Na8ZnMn2O3F8 in P3m1 was studied in r2SCAN+U, where its mass per unit volume equals 3.41 g/cm³ and its energy above the convex hull of competing phases equals 26 meV/atom.

MgInAsTe in Pmn21 was studied in r2SCAN+rVV10, where its compression modulus equals 47 GPa.

Th2HfTaSb2 in Immm was studied in DFT-r2SCAN, where its mass per unit volume equals 11.39 g/cm³, its cohesive energy equals 5.80 eV/atom and its DOS at the Fermi level equals 0.555 per eV per atom.

Within r2SCAN+rVV10, Sr2C3 in C2/m is found to have a ΔHf of -0.19 eV/atom.

Within DFT-r2SCAN, Be3SiB2 in Ia-3 is found to have a ΔHf of -0.06 eV/atom.

KSbO2 in C2/c was studied in r2SCAN+rVV10, where its mass per unit volume equals 4.42 g/cm³, its energy above the convex hull of competing phases equals -34 meV/atom and its cohesive energy equals 4.05 eV/atom.

Within r2SCAN+rVV10, the Ga2Sb2S (11-23) surface in P-6m2 is found to have a surface formation energy of 0.22 J/m².

V14Fe3B2 in Cmmm was studied in DFT-r2SCAN, where its average volume per atom equals 12.2 Å^3/atom.